Computed values

| Formula | Symmetry | Theory | Remark | Result |
|---|---|---|---|---|
| In6Al7 | R-3m | optB86b-vdW | - | average DOS within approximately ±0.4 eV of the Fermi level 0.402 states/eV per atom |
| Rb2WF4Cl2 | C2/m | optPBE-vdW | - | average DOS within approximately ±0.4 eV of the Fermi level 0.773 states/eV per atom |
| ordered ZrPtS3Te0.5Se0.5 | Cm | rev-vdW-DF2 | doubtful: it relaxed to a cell whose proportions differ from the given one's by over 8% | heat of formation -1.0 eV per atom |
| ordered AlP0.25Sb0.75 | R3m | HSE06 | - | computed widest band gap in the vicinity of the Fermi level 0.975 eV; computed HOMO-LUMO energy gap ΔE_HL 0.975 eV |